First-principles data

Calculations on a (110)-oriented surface of GeTe₂ (germanium ditelluride) (I-42d) (12.4 Å film) with SCAN (remark: doubtful: it includes the strain energy of another functional's geometry) yield a specific surface energy of 0.37 J/m2.
Calculations on a (100)-oriented surface of Mg₂CdSe₂Te (Cmc2₁) (19.6 Å film) with hybrid DFT (HSE06) yield a specific surface energy of 0.42 J/m2.
Calculations on the (11-20) surface of Sc5C (R-3m) (6.5 Å film) with r²SCAN+D3(BJ) (remark: doubtful: it includes the strain energy of another functional's geometry) yield a specific surface energy of 1.70 J/m2.
With DFT (r2SCAN), we obtain for the (110) surface of Mg3Sc4Ru (P4/mmm) (9.1 Å film) a specific surface energy of 1.31 J/m2.